DFT results

formula & symmetry & case & functional & G-modulus [GPa] & Young's modulus (Y) [GPa] \\
\hline
PtAu7In2 & Cmmm, no. 65 & no spin & DFT (r2SCAN) & 13 & 38 \\